ZnPd2Cu (Fm-3m), +1.6% biaxial strain in the (110) plane, other dimensions held by r²SCAN → density of states N(E) averaged over approximately EF ± 0.2 eV 0.168 states/eV per atom, Fermi-surface average of vF 9.907 10⁵ m/s, ΔE vs. the undeformed cell 7.940 meV per atom, mean in-plane normal stress in the tension-positive convention 5.593 GPa
InGaAl3P5 (Imm2), +1% biaxial strain in the (001) plane, other dimensions held by r²SCAN → lowest optical-branch frequency at the BZ center (negative for an imaginary mode) 69.42 cm^-1, mean electronic dielectric constant ε∞ 8.196, mean long-wavelength refractive index 2.863
GaScZnSe2STe (P1, no. 1) by PBEsol → electron effective mass m* 0.72 m_0
Mg3SnS4 (P4/mmm) by HSE06 → cell volume per atom 19.6 Å³ per atom
SnPb3Se4 (C2/m, no. 12) by GAM → theoretical band gap 0.53 eV
AsTaO4 (Cmc21, no. 36) by r2SCAN+D3(BJ)-ATM (remark: doubtful: it includes the strain energy of another functional's geometry) → formation energy from the elements -2.24 eV/atom
La2Mn2O3Te2 (Immm) by TASK (remark: doubtful) → mh* (harmonic average over directions) 1.062 m_0
BiAgFr2Cl6 (Fm-3m, no. 225) by HSE06 → theoretical band gap 2.88 eV
Ag2AlIn (R3m) by PBEsol (remark: without LO-TO splitting) → top zone-centre optical mode 259 cm^-1
BeKN (Cmce, no. 64) by PBEsol (remark: doubtful) → mh* (harmonic average over directions) 1.164 m_0
In2AgS3I (Cm, no. 8) by r²SCAN → formation energy from the elements -0.66 eV/atom
Al2Ca2S2Se3 (P-3m1, no. 164) by rVV10 → lowest optical-branch frequency at the BZ center (negative for an imaginary mode) 39.32 cm^-1
AlGa4InSb6 (P3m1, no. 156), -4.5% [11-20] uniaxial strain, lateral dimensions fixed by HSEsol → theoretical band gap 0.36 eV
CoFeTaSi (F-43m, no. 216) by r²SCAN → density of states N(E) averaged over approximately EF ± 0.2 eV 0.202 states/eV per atom, Fermi-surface average of vF 3.055 10⁵ m/s, spin polarization near the Fermi level 99.78 %, maximum local spin moment 1.208 μ_B
V2BaF6 (P-31m, no. 162) by r²SCAN (remark: not the ground state) → maximum local spin moment 2.437 μ_B
Ga3AlAs2Bi2 (P3m1) by LDA (remark: doubtful: it includes the strain energy of another functional's geometry) → formation energy from the elements -0.08 eV/atom
Ni2CaSi (R-3m, no. 166) by PET-OMat-S (machine-learned potential) → second-order elastic constant C44 17.74 GPa, polycrystalline Poisson's ratio ν (Hill average) 0.302, longitudinal wave velocity of the polycrystalline aggregate 5.293 km/s, transverse wave speed cT in a polycrystalline solid 2.821 km/s, Debye temperature ΘD from the average sound velocity 365.2 K
Zn3MgSe3Te (Cm, no. 8) by MACE-MPA-0 (machine-learned potential) → transverse wave speed cT in a polycrystalline solid 2.072 km/s, Debye temperature ΘD from the average sound velocity 232.7 K
CoB (P-6m2, no. 187) by optB88-vdW (remark: without LO-TO splitting) → top zone-centre optical mode 562 cm^-1
Ru4Nb5Hf3 (I4/mmm, no. 139), ε_[001] = -1%, uniaxial by PBEsol → theoretical band gap 0.00 eV
Fe2SrO6 (P-31m, no. 162) by PBEsol (remark: not the ground state) → cell volume per atom 12.2 Å³ per atom
3R-InCuO2, ε_[11-20] = -0.75%, uniaxial by HSE06 → theoretical band gap 1.71 eV
NbLi2AsO6 (R-3, no. 148) by PBEsol → second-order elastic constant C13 101.8 GPa, second-order elastic constant C33 317.8 GPa, second-order elastic constant C44 135.8 GPa, polycrystalline Poisson's ratio ν (Hill average) 0.202, longitudinal wave velocity of the polycrystalline aggregate 8.217 km/s, transverse wave speed cT in a polycrystalline solid 5.024 km/s
PdPtAgTa (I-4m2, no. 119) by PBEsol → cell volume per atom 15.5 Å³ per atom
Pt3Sn2S2 (R-3m) by PET-OMat-S (machine-learned potential) (remark: doubtful: the cell is unstable against strain in DFT) → GH 12.95 GPa, Young's modulus (Voigt–Reuss–Hill average) 36.66 GPa, second-order elastic constant C11 74.89 GPa, second-order elastic constant C12 70.23 GPa, second-order elastic constant C13 59.57 GPa, second-order elastic constant C33 143.0 GPa
SnBaN2 (I-42d, no. 122) by PBEsol → theoretical band gap 1.48 eV
FeRbSe2 (C2/c, no. 15), under biaxial strain of +0.8% in the (010) plane by PBEsol → maximum phonon frequency at Γ (simulation cell) 307.9 cm^-1, maximum local spin moment 2.773 μ_B, ΔE vs. the undeformed cell 0.619 meV per atom, mean in-plane normal stress in the tension-positive convention 0.440 GPa; vs experiment: unstrained FeRbSe2 (C2/c): ordered moment 2.66 μB (for Fe, moment perpendicular to chain)
MnBi2CuO6 (C2/m, no. 12) by PBEsol+SOC (remark: not the ground state) → maximum local spin moment 2.699 μ_B, highest atom-resolved orbital moment mL in absolute value 0.031 μ_B
Sn5Si3 (Pm) by r²SCAN → lowest optical-branch frequency at the BZ center (negative for an imaginary mode) 34.31 cm^-1
AlTlZnSe3Te (P1, no. 1), biaxially strained by -1.5% in the (001) plane, cell otherwise fixed by PBEsol → lowest optical-branch frequency at the BZ center (negative for an imaginary mode) 53.27 cm^-1
Cs2TeF4Cl2 (I4/mmm) by SG4 → mh* (harmonic average over directions) 2.858 m_0
Ru4C2SSe (P-6m2) by vdW-DF2 → cell volume per atom 14.3 Å³ per atom